With r2SCAN, we obtain for GaTiCo2 (space group Fm-3m) a unscreened plasma energy of free electrons of 3.79 eV, a lowest plasmon of 16.34 eV, a sunlight absorbed by an opaque piece of 49 %, a daylight through a 10 nm film of 19 % and a mean interband ε2 from 800 to 2500 nm of 13. With r2SCAN, we obtain for Zn4Ag4Sc3 (space group Immm) a unscreened plasma energy of free electrons of 4.05 eV, a least unscreened plasma energy over polarisations of 2.68 eV, a lowest plasmon of 11.47 eV, a plasmonic quality −ε1/ε2 at 633 nm of 0.79, a sunlight absorbed by an opaque piece of 35 % and a daylight through a 10 nm film of 38 %. Calculations on AgCu7 (space group C2/m) with r2SCAN yield a unscreened plasma energy of free electrons of 8.68 eV, a least unscreened plasma energy over polarisations of 8.50 eV, a plasmonic quality −ε1/ε2 at 633 nm of 1.4, a sunlight absorbed by an opaque piece of 19 %, a daylight through a 10 nm film of 41 % and a width of hyperbolic range of 0.00 eV. With r²SCAN+rVV10, we obtain for TaTiSe (space group P4/nmm) a unscreened plasma energy of free electrons of 3.70 eV, a least unscreened plasma energy over polarisations of 1.09 eV, a lowest plasmon of 20.96 eV, a sunlight absorbed by an opaque piece of 51 %, a daylight through a 10 nm film of 31 % and a width of hyperbolic range of 0.20 eV.